Simulation summary

Crystal  System  Method  Remark  Result
a-SiO2 (4.1 OH/nm²)  reaction Mo(MeCp)(CO)2(NO) → Mo(MeCp)(CO)(NO)* + CO (Mo(MeCp)(CO)2(NO) = dicarbonyl(methylcyclopentadienyl)(nitrosyl)molybdenum) at a full inhibitor layer of bis(dimethylamino)dimethylsilane (bound by SiMe2(NMe2)2 + H* → SiC4H12N* + C2H7N; 2.1 per nm²), 1.45 nm² surface unit cell, gas-phase pressure of 10 Pa  transition-state theory on r2SCAN+rVV10  not checked against measurements; an unconfirmed saddle; one patch of a glass that a learned potential made; the separated products may be too high; the slab has a lower form; with estimated vibrations  log10 of the net rate per site in s⁻¹, ignoring competing reactions (150 °C) -19.0; log10 of the net rate per site in s⁻¹, ignoring competing reactions (250 °C) -15.8; log10 of the net rate per site in s⁻¹, ignoring competing reactions (350 °C) -13.6
clean W(110) surface  reaction [C5H7O2]* + MoCp2H2 → H* + [C5H7O2]MoH(C5H5)2* (MoCp2H2 = bis(cyclopentadienyl)dihydridomolybdenum) at a full inhibitor layer of acetylacetone (enol) (bound by Hacac → C5H7O2* + ½ H2; 2.7 per nm²), 1.48 nm² surface unit cell, gas-phase pressure of 10 Pa  transition-state theory on r2SCAN+rVV10  not checked against measurements; from a constrained structure, not a true saddle; the final products' energy is unknown; with estimated vibrations  log10 of the net rate per site in s⁻¹, ignoring competing reactions (150 °C) -60.9; log10 of the net rate per site in s⁻¹, ignoring competing reactions (250 °C) -49.5; log10 of the net rate per site in s⁻¹, ignoring competing reactions (350 °C) -41.6
a-HfO2 (6.7 OH/nm²)  reaction O-H* + Y(MeCp)3 → O-Y(MeCp)2* + MeCpH (Y(MeCp)3 = tris(methylcyclopentadienyl)yttrium) at a full inhibitor layer of butanethiol (bound by BuSH + OH* → C4H9S* + H2O; 3.3 per nm²), less one molecule per cell,, 1.19 nm² surface unit cell, gas-phase pressure of 10 Pa  transition-state theory on ωB97M-V//r2SCAN+rVV10  not checked against measurements; an unconfirmed saddle; one patch of a glass that a learned potential made; the separated products may be too high; with estimated vibrations  log10 of the net rate per site in s⁻¹, ignoring competing reactions (150 °C) 1.4; log10 of the net rate per site in s⁻¹, ignoring competing reactions (250 °C) 3.3; log10 of the net rate per site in s⁻¹, ignoring competing reactions (350 °C) 2.6
clean Ru(0001) surface  reaction Ru(tmm)(CO)3 → Ru(tmm)(CO)3* (between the inhibitors; Ru(tmm)(CO)3 = tricarbonyl(trimethylenemethane)ruthenium) at a full inhibitor layer of acetone (bound by acetone → C3H5O* + ½ H2; 4.4 per nm²), less one molecule per cell,, 1.57 nm² surface unit cell, gas-phase pressure of 10 Pa  transition-state theory on optB88-vdW//r2SCAN+rVV10  not checked against measurements; a lower path may exist; from a constrained structure, not a true saddle; the inhibitors move aside, over an unknown barrier; the top may be a constrained point on the way into the layer; with estimated vibrations  log10 of the net rate per site in s⁻¹, ignoring competing reactions (150 °C) 0.9; log10 of the net rate per site in s⁻¹, ignoring competing reactions (250 °C) 0.5; log10 of the net rate per site in s⁻¹, ignoring competing reactions (350 °C) 0.4
clean Cu(100) surface  reaction MoCl5 → MoCl5* (between the inhibitors) at a full inhibitor layer of butanethiol (bound by BuSH → C4H9S* + ½ H2; 5.9 per nm²), less one molecule per cell,, 1.01 nm² surface unit cell, gas-phase pressure of 10 Pa  transition-state theory on optB88-vdW//r2SCAN+rVV10  not checked against measurements; from a constrained structure, not a true saddle; the adsorbed precursor is ionized, so this holds only at about one per cell; the inhibitors move aside, over an unknown barrier; the product can fall back, so it assumes a further step that takes 1 s; the reference layer relaxed to a lower form; the top may be a constrained point on the way into the layer; with estimated vibrations  log10 of the net rate per site in s⁻¹, ignoring competing reactions (250 °C) 1.9; log10 of the net rate per site in s⁻¹, ignoring competing reactions (400 °C) 0.9; log10 of the net rate per site in s⁻¹, ignoring competing reactions (550 °C) -1.4
bare TiN(100)  reaction Ru(EtCp)(NC4H4) → C11H12NRu* + H* (by C-H scission, on the surface's metal atoms; Ru(EtCp)(NC4H4) = (ethylcyclopentadienyl)(pyrrolyl)ruthenium) at a full inhibitor layer of bis(dimethylamino)dimethylsilane (bound by SiMe2(NMe2)2 → SiC4H12N* + C2H6N*; 1.1 per nm²), less one molecule per cell,, 1.78 nm² cell, gas at 10 Pa  transition-state theory on rev-vdW-DF2//r2SCAN+rVV10  not checked against measurements; its electronic state is in doubt; with estimated vibrations  log10 of the net rate per site in s⁻¹, ignoring competing reactions (150 °C) -8.6; log10 of the net rate per site in s⁻¹, ignoring competing reactions (250 °C) -4.5; log10 of the net rate per site in s⁻¹, ignoring competing reactions (350 °C) -1.7
clean Mo(110) surface  reaction Mo(CO)6 → Mo(CO)5* + CO* at a full inhibitor layer of N,N-dimethylaniline (bound by PhNMe2 → C8H10N* + ½ H2; 2.0 per nm²), 1.54 nm² surface unit cell, gas-phase pressure of 10 Pa  transition-state theory on optB88-vdW//r2SCAN+rVV10  not checked against measurements; from a constrained structure, not a true saddle; other bonds change too; with estimated vibrations  log10 of the net rate per site in s⁻¹, ignoring competing reactions (150 °C) -2.3; log10 of the net rate per site in s⁻¹, ignoring competing reactions (250 °C) -2.6; log10 of the net rate per site in s⁻¹, ignoring competing reactions (350 °C) -2.7
amorphous MoO3 with 4.1 OH per nm² (a model of molybdenum's native oxide)  reaction O-H* + RuCp2 → O-Ru(C5H5)* + CpH (RuCp2 = bis(cyclopentadienyl)ruthenium), 1.46 nm² cell, gas at 10 Pa  transition-state theory on optB88-vdW//r2SCAN+rVV10  r2SCAN+rVV10 missed its lab check on sticking probabilities; a structure isn't fully relaxed; an electron probably moves on adsorption; an upper limit; from a constrained structure, not a true saddle; its electronic state is in doubt; one patch of a glass that a learned potential made; the adsorbed molecule is an ion; with estimated vibrations  log10 of the net rate per site in s⁻¹, ignoring competing reactions (150 °C) -11.3; log10 of the net rate per site in s⁻¹, ignoring competing reactions (250 °C) -8.3; log10 of the net rate per site in s⁻¹, ignoring competing reactions (350 °C) -7.0; log10 of the net rate per site in s⁻¹, ignoring competing reactions (450 °C) -6.0